Simulation summary

Ni2GdB2C (I4/mmm) by r2SCAN -> ΔHf -0.53 eV per atom
InOBr (P4/nmm) by r²SCAN+rVV10 -> ΔHf -1.40 eV per atom